Computed values

monoclinic Ca₅MgSSe₅ (Cm) / evGW@r2SCAN / calculated Eg 4.46 eV
tetragonal BeCdSi₂As₄ (I-4), ε_[001] = -2.25%, uniaxial / HSE06 / calculated Eg 1.79 eV